TiAuIn (space group P6<sub>3</sub>/mmc) by DFT-r2SCAN -> mean atomic volume 18.5 Å³ per atom
Y<sub>2</sub>Ru<sub>2</sub>Ga<sub>2</sub>C (space group C2/m) by DFT-r2SCAN -> mean atomic volume 17.7 Å³ per atom
RbTlFeCl<sub>4</sub> (space group P-1) by r²SCAN+U+rVV10 -> mean atomic volume 29.1 Å³ per atom
Y<sub>3</sub>NiGa<sub>2</sub> (space group Pnma) by DFT-r2SCAN -> mean atomic volume 22.8 Å³ per atom
B2Nb5Zn (space group I4/mcm) by DFT-r2SCAN -> mean atomic volume 14.4 Å³ per atom
Ca<sub>2</sub>BiNbO<sub>6</sub> (space group Cmc2<sub>1</sub>) by DFT-r2SCAN -> mean atomic volume 15.4 Å³ per atom
Sc<sub>6</sub>Pd<sub>5</sub>Bi (space group Immm) by DFT-r2SCAN -> mean atomic volume 19.0 Å³ per atom
Hf<sub>3</sub>Ga<sub>2</sub>Al<sub>2</sub> (space group Immm) by DFT-r2SCAN -> mean atomic volume 17.9 Å³ per atom